W2Mo2S3Te5 (Pm), -1.2% biaxial strain in the (001) plane | rev-vdW-DF2 | a 5.791 angstrom | unit-cell parameter b 3.347 angstrom | lattice parameter c 13.66 angstrom | density 8.112 g/cm3 | average nearest-neighbor distance ⟨dNN⟩ 2.595 angstrom | minimum first-shell coordination distance d_min of Te 2.698 angstrom
TaNbCN (R3m) | PBEsol | a 3.123 angstrom | lattice parameter c 15.36 angstrom | density 11.51 g/cm3 | average nearest-neighbor distance ⟨dNN⟩ 2.178 angstrom
tetragonal sodium aluminum hydride | PBEsol | a 4.917 angstrom | lattice parameter c 10.75 angstrom | density 1.380 g/cm3 | average nearest-neighbor distance ⟨dNN⟩ 1.760 angstrom [experiment: a = 5.021, c = 11.346 Å, density 1.28 g/cm³ (tetragonal)]
MgY2Te4 (P-6m2) | PBE | a 5.222 angstrom | lattice parameter c 12.09 angstrom | density 4.144 g/cm3 | average nearest-neighbor distance ⟨dNN⟩ 2.883 angstrom | minimum first-shell coordination distance d_min of Mg 2.896 angstrom | maximum first-shell Mg–neighbour separation r_max 3.015 angstrom
Mg2AsCl (R3m), +1.5% biaxial strain in the (0001) plane | PBEsol | a 4.432 angstrom | lattice parameter c 18.42 angstrom | density 2.527 g/cm3 | average nearest-neighbor distance ⟨dNN⟩ 2.547 angstrom | minimum first-shell coordination distance d_min of Cl 2.669 angstrom | maximum first-shell Cl–neighbour separation r_max 2.702 angstrom
gallium(II) sulfide (GaS) (P-6m2), -1.5% (0001) biaxial strain | PBE+D3(BJ) | a 3.535 angstrom | lattice parameter c 15.46 angstrom | density 4.041 g/cm3 | average nearest-neighbor distance ⟨dNN⟩ 2.325 angstrom | minimum first-shell coordination distance d_min of Ga 2.325 angstrom | maximum first-shell Ga–neighbour separation r_max 2.445 angstrom [experiment: unstrained GaS (hexagonal (lamellar), P63/mmc): density 3.86 g/cm³]
CdZnNb2S7 (C2), -1.5% (001) biaxial strain | PBEsol | a 7.349 angstrom | unit-cell parameter b 10.60 angstrom | lattice parameter c 6.503 angstrom | density 3.890 g/cm3 | average nearest-neighbor distance ⟨dNN⟩ 2.287 angstrom | minimum first-shell coordination distance d_min of S 2.198 angstrom
VSSe (P3m1), -0.8% (0001) biaxial strain | PBE+D3(BJ) | a 3.197 angstrom | lattice parameter c 17.48 angstrom | density 5.215 g/cm3 | average nearest-neighbor distance ⟨dNN⟩ 2.389 angstrom | minimum first-shell coordination distance d_min of S 2.322 angstrom | maximum first-shell S–neighbour separation r_max 2.346 angstrom